DFT-LDA gives 2H-silicon carbide (space group P63mc) (-1.2% uniaxial strain along [0001]) an energy relative to the unstrained cell of 2.615 meV/atom and a uniaxial stress, positive in tension of -6.953 GPa.

PET-OMAD-S (machine-learned potential) predicts that ordered Sc0.5Al0.5N (space group P3m1) (+2.4% biaxial strain in the (0001) plane) has an energy relative to the unstrained cell of 6.974 meV/atom and a mean in-plane stress, positive in tension of 2.807 GPa.

PET-OMat-S (machine-learned potential) gives cubic magnesium silicide (+3% uniaxial strain along [001], other dimensions held) an energy relative to the unstrained cell of 7.205 meV/atom and a uniaxial stress, positive in tension of 3.332 GPa.

rigid-ion Morse (force field) gives rocksalt magnesia (-1.6% uniaxial strain along [001]) an energy relative to the unstrained cell of 1.963 meV/atom and a uniaxial stress, positive in tension of -4.239 GPa.

r²SCAN gives AlBaGeH (space group P3m1) (+2% biaxial strain in the (0001) plane, other dimensions held) an energy relative to the unstrained cell of 7.630 meV/atom and a mean in-plane stress, positive in tension of 2.816 GPa.

PBE+D4 gives wurtzite InN (space group P63mc) (+1.5% biaxial strain in the (0001) plane) an energy relative to the unstrained cell of 5.207 meV/atom and a mean in-plane stress, positive in tension of 3.422 GPa.

PET-OMat-S (machine-learned potential) predicts that AlB2-type magnesium diboride (-1.6% biaxial strain in the (11-20) plane) has an energy relative to the unstrained cell of 6.740 meV/atom and a mean in-plane stress, positive in tension of -6.863 GPa.

PET-OMAD-S (machine-learned potential) gives hexagonal diamond silicon (+3% biaxial strain in the (0001) plane, other dimensions held) an energy relative to the unstrained cell of 22.64 meV/atom and a mean in-plane stress, positive in tension of 5.814 GPa.